Calculated properties

compound & space group & functional & remark & energy of mixing from RuIn2 and RuPb2 in the P4/mmm structure [meV/atom] \\
\hline
Ru$_2$InPb$_3$ & Fmmm, orthorhombic & r²SCAN+SOC & doubtful: the cell and its end members may not have kept one structure & 17.89 \\
RuInPb & Imma, orthorhombic & HSE06 & doubtful: the cell and its end members may not have kept one structure & 20.36 \\